Simulation summary

rhombohedral Co2PtCu4 [R3m] (-3.6% biaxial strain in the (0001) plane) was studied in PBE, where its density of states within about 0.2 eV of the Fermi level equals 0.727 states/eV per atom, its spin polarisation near the Fermi level equals -56.07 % and its largest spin moment on one atom equals 1.648 μB. Within AM05, tetragonal LaFe2Ge2 [I4/mmm] is found to have a density of states within about 0.2 eV of the Fermi level of 0.772 states/eV per atom.